Simulation summary

When NbTaPtTe6 (No. 8) (+3% biaxial strain in the (001) plane, other dimensions held) is calculated with vdW-DF-C09, the density of states within about 0.2 eV of the Fermi energy is 0.285 states/eV per atom. We ran LDA on PbSrH6 (No. 148) (remark: doubtful) and found that its E_form is -0.04 eV per atom. When Ti2GeN (No. 166) is calculated with HSE06 (remark: without LO-TO splitting), the top zone-centre optical mode is 623 cm-1. When MnGa2SbO8 (Cmmm) is calculated with PBEsol, the E_form is -1.61 eV per atom. We ran r2SCAN on Sc4RuCu2Zn (R-3m) and found that its atomic volume is 17.2 Å³ per atom. We ran r2SCAN+rVV10 on C2H8CoN2O4Te2 (No. 14) (at 8 GPa) and found that its average electron effective mass is 0.87 m0. We ran SG4 on Yb4SiSe3 (No. 65) (remark: doubtful: it includes the strain energy of another functional's geometry) and found that its relative energy vs. I4/mmm ordering is -7.771 meV atom⁻¹. When PdFr2F6 (No. 225) is calculated with PBEsol, the atomic volume is 21.0 Å³ per atom. We ran SevenNet-l3i5+D3(BJ) (machine-learned potential) on C18H14O2Se2 (P-1) and found that its lowest zone-center optical phonon frequency (negative if imaginary) is 35.84 cm-1. When ZnCa2NSb (No. 11) (-0.5% biaxial strain in the (100) plane) is calculated with HSE06, the theoretical E_g^dir is 1.409 eV, the ΔE vs. the undeformed cell is 0.410 meV atom⁻¹ and the mean in-plane normal stress in the tension-positive convention is -0.536 GPa. When NaAgTlPO4 (I-4) is calculated with HSE06, the theoretical E_g^dir is 4.156 eV and the hole effective mass (harmonic mean over directions) is 1.796 m0. When CaSrSCl2 (No. 10) is calculated with TASK, the theoretical bandgap is 5.16 eV.